Computed values

crystal  space group  system  method  remark  result
Cu2SnBi  P-6m2  -  PET-MAD-S 1.6 (machine-learned potential)  -  elastic constant C44 35.81 GPa; highest zone-centre vibration of the computed cell 207.3 cm⁻¹; Poisson's ratio (Hill average) 0.323; longitudinal speed of sound in a polycrystal 3.625 km/s; transverse speed of sound in a polycrystal 1.855 km/s; elastic Debye temperature 227.9 K
BaSiGe  #10  1 + 1 superlattice  MS-B86bl  -  reflectance at 589 nm 45.86 %; refractive index at 589 nm 3.743; extinction coefficient at 589 nm 2.271; refractive index at 193 nm 0.768; extinction coefficient at 193 nm 2.150
TaNbCSe2  -  sheet, two layers, parallel, Se over Nb  rev-vdW-DF2  doubtful  density of states within about 0.2 eV of the Fermi level 0.227 states/eV per atom
Sc2Ag2Cu2InGa  #115  1 + 1 superlattice  HSE12  -  volume 17.1 Å³ per atom